Calculated properties

When barium silicide (Ba3Si) [Pnma, No. 62] is calculated with r2SCAN+rVV10, the ΔH_f is -0.28 eV atom⁻¹.

When intermetallic Pd2PtAu2 [C2/m, No. 12] is calculated with r2SCAN, the V_zz at the Pd nucleus is -1.88 ×10²¹ V/m², the η of the EFG at Pd is 0.92, the magnitude of C_Q(Pd) is 29.9 MHz and the highest nuclear quadrupole resonance frequency of palladium is 8.02 MHz.

When lithium actinium iron oxide (LiAc3Fe2O9) [P-3m1, No. 164] is calculated with HSE06, the max abs(m) in Fe atomic spheres is 3.40 μ_B.

When Sc2Ga2Al [P4/mbm] is calculated with r2SCAN, the C11 is 166 GPa, the C12 is 48.9 GPa, the C13 is 58.3 GPa, the C33 is 151 GPa, the C44 is 83.5 GPa and the C66 is 55.9 GPa.